Computed values

crystal	symmetry	case	functional	remark	result
K2PtI3Br	Amm2	-	PET-OMat-S (machine-learned potential)	-	softest optical mode frequency at q = 0 (negative if unstable) 26.32 cm^-1
PbZn3S2Se2	Cmm2	-	GGA-PBEsol	-	K_0 48 GPa
TiPt2Al	P4/mmm	-3% biaxial strain in the (001) plane	vdW-DF3-opt2	-	volume per atom 14.5 Å^3/atom
Zn2GeVAs4	I-42m	-	PBEsol+SOC	not the ground state	mean density of states in a window of roughly ±0.2 eV centred on E_F 0.255 states/eV per atom; maximum local spin moment 1.090 Bohr magnetons; highest atom-resolved orbital moment m_L in absolute value 0.016 Bohr magnetons
intermetallic Ta4Mo3	R3m	-	GGA-PBEsol	-	E_f -0.11 eV atom⁻¹
NbCu3	Pm-3m	on the lattice of NbRu3	GGA-PBEsol	-	K_0 112 GPa
Hf8Co4SnSb3	Cm	-	r²SCAN	-	E_f -0.45 eV atom⁻¹
Xe	Fm-3m	-	DFT-LDA	-	harmonic average of the effective mass of holes over crystal directions 1.007 m_e; G_H 3.17 GPa; E_Hill 8.14 GPa; elastic tensor component C11 8.82 GPa; elastic tensor component C12 4.93 GPa
CuNCO	Cm	-	r2SCAN+rVV10	-	volume per atom 12.5 Å^3/atom
CrOF2	P4/mmm	-	PBEsol+DMFT	not the ground state	computed energy gap 0.00 eV
NbGe (niobium germanide)	Immm	[100] axis strained uniaxially by +0.75%	GGA-PBEsol	-	mean density of states in a window of roughly ±0.2 eV centred on E_F 0.304 states/eV per atom; average electron speed at the Fermi level 3.191 10⁵ m/s; elastic strain energy 0.280 meV/atom; σ_uniaxial (tensile > 0) 0.960 GPa
Zn2OCl2	Fddd	-	GGA-PBEsol	-	E_f -1.17 eV atom⁻¹
LuClAt2	R3m	-	r2SCAN+rVV10	-	volume per atom 35.1 Å^3/atom
Sn6Ge5Si5	P3m1	-	SOGGA	-	volume per atom 25.7 Å^3/atom
C10H4F3NO2S	P21/c	-	HSE06+D3(BJ)	without LO-TO splitting	highest Γ-point phonon frequency 3287 cm^-1
CuTa2W5	Pm	-	MACE-MPA-0 (machine-learned potential)	without LO-TO splitting	highest Γ-point phonon frequency 180 cm^-1